Simulation summary

In₃B₂As₅ (R3m, No. 160) / DFT (PBEsol) / formation enthalpy 0.2 eV per atom